First-principles data

compound; space group; system; theory; ionization energy [eV]
Ag2BrI(11-20) surface; R3m; 4.5 Å thick film; HSE06@PBE; 6.32